Calculated properties

r2SCAN run on Ni₂RhSe₄ [#74] finished: nearest neighbours (Ni–Se) = 2.30 Å, nearest neighbours (Rh–Se) = 2.47 Å
r2SCAN run on Mg₂Ir₅ZnP₂ [#127] finished: nearest neighbours (Ir–P) = 2.31 Å, nearest neighbours (Mg–P) = 2.60 Å, nearest neighbours (Ir–Zn) = 2.64 Å
r2SCAN run on Li₃HSe [#221] finished: nearest neighbours (Li–H) = 1.97 Å, nearest neighbours (Li–Se) = 2.78 Å
r2SCAN run on Co2RhSn3 [Cmmm] finished: nearest neighbours (Co–Sn) = 2.64 Å, nearest neighbours (Rh–Sn) = 2.65 Å
r2SCAN run on V₃W₂Cr [#65] finished: nearest neighbours (V–Cr) = 2.61 Å, nearest neighbours (V–W) = 2.62 Å
r2SCAN run on dititanium nitride [#162] finished: nearest neighbours (Ti–N) = 2.08 Å
r2SCAN run on Mn₆ZnGeN₂ [#123] finished: nearest neighbours (Mn–N) = 1.93 Å, nearest neighbours (Mn–Ge) = 2.79 Å, nearest neighbours (Mn–Zn) = 2.81 Å
r²SCAN+rVV10 run on Cs₄RbNaAs₂ [#187] finished: nearest neighbours (Na–As) = 3.35 Å, nearest neighbours (Rb–As) = 3.35 Å, nearest neighbours (Cs–Cs) = 3.78 Å
r2SCAN run on Zr2Au3 [P4/nmm] finished: nearest neighbours (Zr–Au) = 2.89 Å, nearest neighbours (Au–Au) = 2.90 Å
r2SCAN run on BaNd₂Ti₃O₁₀ [#63] finished: nearest neighbours (Ti–O) = 1.75 Å, nearest neighbours (Nd–O) = 2.41 Å, nearest neighbours (Ba–O) = 2.66 Å
r²SCAN+U run on Cu12Mo3O16(SO4)5 [Pm] finished: nearest neighbours (S–O) = 1.47 Å, nearest neighbours (Mo–O) = 1.73 Å, nearest neighbours (Cu–O) = 1.87 Å
r2SCAN run on potassium octafluororhenate(VI) [#62] finished: nearest neighbours (Re–F) = 1.91 Å, nearest neighbours (K–F) = 2.66 Å
r2SCAN run on shandite-type Ni3Pb2Se2 [R-3m] finished: nearest neighbours (Ni–Se) = 2.28 Å, nearest neighbours (Ni–Pb) = 2.83 Å
r2SCAN run on CsUIrO6 [Imma] finished: nearest neighbours (Ir–O) = 1.85 Å, nearest neighbours (U–O) = 2.05 Å, nearest neighbours (Cs–O) = 3.29 Å
r²SCAN+rVV10 run on C₂₂H₁₂Cl₂N₂O [#2] finished: nearest neighbours (C–H) = 1.08 Å, nearest neighbours (C–N) = 1.16 Å, nearest neighbours (C–O) = 1.23 Å, nearest neighbours (C–C) = 1.36 Å, nearest neighbours (C–Cl) = 1.74 Å
r2SCAN run on Gd₃ScO [#221] finished: nearest neighbours (Gd–O) = 2.46 Å, nearest neighbours (Gd–Sc) = 3.48 Å
r²SCAN+rVV10 run on UBr4Cl [P-1] finished: nearest neighbours (U–Cl) = 2.47 Å, nearest neighbours (U–Br) = 2.62 Å
r²SCAN+rVV10 run on C5H12ClN [P21/c] finished: nearest neighbours (H–N) = 1.03 Å, nearest neighbours (C–H) = 1.09 Å, nearest neighbours (C–C) = 1.34 Å, nearest neighbours (H–Cl) = 2.15 Å
r²SCAN+rVV10 run on CaAgBr₄ [#14] finished: nearest neighbours (Ag–Br) = 2.60 Å, nearest neighbours (Ca–Br) = 2.85 Å
r2SCAN run on NaPdUS₃ [#63] finished: nearest neighbours (Pd–S) = 2.37 Å, nearest neighbours (U–S) = 2.67 Å, nearest neighbours (Na–S) = 2.97 Å
r2SCAN run on Fe₃Ge [#139] finished: nearest neighbours (Fe–Fe) = 2.54 Å, nearest neighbours (Fe–Ge) = 2.54 Å
r²SCAN+rVV10 run on C₁₄H₁₄BrNO [#2] finished: nearest neighbours (H–O) = 0.97 Å, nearest neighbours (C–H) = 1.08 Å, nearest neighbours (C–C) = 1.35 Å, nearest neighbours (C–N) = 1.36 Å, nearest neighbours (H–Br) = 2.35 Å
r²SCAN+U+rVV10 run on HgFe2Cl8 [C2/m] finished: nearest neighbours (Fe–Cl) = 2.15 Å, nearest neighbours (Hg–Cl) = 2.68 Å
r²SCAN+rVV10 run on TlBr₂ [#52] finished: nearest neighbours (Tl–Br) = 2.59 Å
r2SCAN run on UNp₂O₆ [#71] finished: nearest neighbours (U–O) = 2.31 Å, nearest neighbours (Np–O) = 2.32 Å
r2SCAN run on Dy2Ni2Al [Immm] finished: nearest neighbours (Ni–Ni) = 2.51 Å, nearest neighbours (Ni–Al) = 2.52 Å, nearest neighbours (Dy–Ni) = 2.84 Å
r2SCAN run on wolframite-type indium orthovanadate finished: nearest neighbours (V–O) = 1.73 Å, nearest neighbours (In–O) = 2.08 Å
r²SCAN+rVV10 run on CsNdSnS₄ [#11] finished: nearest neighbours (Sn–S) = 2.35 Å, nearest neighbours (Nd–S) = 2.86 Å, nearest neighbours (Cs–S) = 3.35 Å
r2SCAN run on NbMoGe [Pnma] finished: nearest neighbours (Mo–Ge) = 2.53 Å, nearest neighbours (Nb–Ge) = 2.67 Å
r²SCAN+U run on RbNaPuF₆ [#163] finished: nearest neighbours (Pu–F) = 2.16 Å, nearest neighbours (Na–F) = 2.31 Å, nearest neighbours (Rb–F) = 2.83 Å
r2SCAN run on YRh₄B [#191] finished: nearest neighbours (Rh–B) = 2.15 Å, nearest neighbours (Rh–Rh) = 2.65 Å, nearest neighbours (Y–Rh) = 3.05 Å
r2SCAN run on Y₃Mg₃PdCuAg [#174] finished: nearest neighbours (Mg–Cu) = 2.71 Å, nearest neighbours (Mg–Ag) = 2.94 Å, nearest neighbours (Mg–Pd) = 2.95 Å, nearest neighbours (Y–Pd) = 2.98 Å